First-principles data

Compound & Case & Functional & Remark & Smallest bonded Ru–Ru distance [Å] & d_max(Ru–Ru) [Å] & r(Ru_surf–C_ads) [Å] \\
\hline
0.25 ML O(hcp)/Ru(0001)-(2×2) & surface Ru atom (bonded to 9 Ru, and to C of the adsorbate; 1.2 Å below the adsorbate-free surface's top heavy atom) beside the adsorbed product of the step Pt(MeCp)Me3 → Pt(MeCp)Me2* + Me*, adsorbed at a surface density of 0.99 × 10¹⁴ per cm² & r²SCAN+rVV10 & the product may have lower forms & 2.59 & 2.71 & 2.13 \\